aluminum arsenide [F-43m, cubic], [221] tensile deformation with full transverse and shear relaxation by r²SCAN => tensile stress (true) at 15% extension 13.9 GPa, tensile stress (true) at 17.5% extension 14.8 GPa, tensile stress (true) at 20% extension 15.2 GPa, tensile stress (true) at 22.5% extension 14.7 GPa
reactant complex of the gas-phase abstraction Pt(acac)2 + NH2 → Pt(CH3C(O)CHC(CH2)O)(acac) + NH3, doublet; acac: acetylacetonate by r²SCAN-D4//ωB97X-D3(BJ) (remark: not checked against measurements) => relative enthalpy at 298 K (vs. separated reactants) -15.5 kJ mol⁻¹
S(ads) on the Mo (100) facet, 1.3 sulfur atoms per square nanometre, energetically most favourable site by RPBE on rescaled rev-vdW-DF2 geometries (remark: the same calculation in rev-vdW-DF2 missed its lab check on pure metals) => ΔE_S = E(S*) − E(*) − [E(H₂S, gas) − E(H₂, gas)] -2.88 eV
elementary step *SiFI₃ → *SiI₃ + *F on the Ni/Si-terminated (010) facet of NiSi in the cell setting with b < a < c by RPBE//rev-vdW-DF2 (remark: it probably has a faster way to split; only an estimate, as no saddle converged; a reactant or product has no intact minimum) => E_a,app (from the gas-phase reactant) 0.72 eV
a-In–Ga–Zn–O with cation ratio In:Ga:Zn = 1:4:1, Ga atom (bonded to 5 O; 2.87 Å from the defect) at an O vacancy holding two H (charge 0; as two H on metals; the missing O was bonded to 1 In, 1 Ga and 1 Zn; nearest metals Zn at 2.1 Å, Ga at 2.2 Å, In at 2.6 Å, Ga at 2.8 Å and Zn at 3.1 Å) by r²SCAN (remark: not checked against measurements; a learned potential made the glass; with the core hole its sign may differ) => ΔE_B(Ga 1s, initial state) with respect to the pristine-film Ga average -0.01 eV, defect-induced initial-state shift in the Ga 1s binding energy of the same atom 0.07 eV
hydroxylated m-HfO₂(001) slab with 7.6 bridge-bonded OH per nm² of surface, C atom (bonded to H and 2 C) of intact adsorbed hexafluoroacetylacetone (enol), coverage = 0.95/nm2 by r²SCAN on r²SCAN+rVV10 geometries (remark: at best metastable, as a reacted form is lower) => C Bader charge (ground state) 0.07 e, Bader charge on C in the core-hole state, including the charge of the hole -1.20 e, adsorbate Bader electron gain in the core-hole state (overstates charge transfer) 0.21
CuAl2 [I4/mcm], Cd migration by the vacancy mechanism, on Al's site, paired with a vacancy of Al by RPBE on r²SCAN geometries (remark: not checked against measurements) => binding energy of the solute–vacancy pair (positive values mean binding) 0.50 eV
amorphous GaZnO_x (Ga/Zn = 2/1), Zn atom (neighbours O at 1.98, 2.00 and 2.01 Å; H at 1.63 Å; nearest metal Ga at 2.77 Å; 1.63 Å from the defect) at interstitial H (charge -1; as H on metal; nearest metals Zn at 1.6 Å, Ga at 1.8 Å, Ga at 2.9 Å, Zn at 3.1 Å and Zn at 3.2 Å) by r²SCAN ΔSCF (remark: not checked against measurements; a learned potential made the glass; usually not the lowest form at this charge; without the cell's charged background, about 0.2 eV higher per unit of positive charge) => E_B(Zn 2p) − ⟨E_B(Zn 2p, defect-free film)⟩ -0.11 eV
amorphous InZnO_x (In/Zn = 5/1), O atom (bonded to 4 In; 3.44 Å from the defect) at interstitial H (charge +1; as a hydroxyl; nearest metals Zn at 2.5 Å, In at 2.6 Å, In at 2.7 Å, In at 2.9 Å and In at 3.1 Å) by HSE06 on r²SCAN geometries (remark: such values missed their lab check; a learned potential made the glass) => C_Q(¹⁷O) -2.45 MHz
C-type scandium oxide, P in an interstitial position, in the lowest-energy configuration along its migration path by HSE06 (remark: a rival form or path lies close; not checked against measurements) => lowest principal value of the defect elastic dipole, q = -1, Fermi energy at the valence-band maximum (expansion positive) 8.2 eV, P_2 (principal elastic dipole components ordered P_1 ≤ P_2 ≤ P_3, positive = expansive), q = -1, E_F = E_VBM 19.1 eV, largest eigenvalue of the defect force-dipole tensor at charge -1, with the Fermi level at the valence band edge (positive when the defect expands the lattice) 33.9 eV
CH₂C(CH₂)NH* → CH₂C(CH₂)N* + H* on Hf/N-terminated HfN(100) by optB88-vdW//rev-vdW-DF2 (remark: not checked against measurements) => Δ_rE for separately adsorbed species 0.06 eV
gas-phase dissociation SnCl3(OEt) → SnCl2(OEt) + Cl by CCSD(T)//ωB97X-D3(BJ) (remark: not checked against measurements) => BDE at 0 K 3.63 eV